DFT results

With r²SCAN, we obtain for the (0001) facet of rhombohedral Pd$_2$Y$_3$ (space group #148) a surface energy per unit area of 1.09 J/m^2.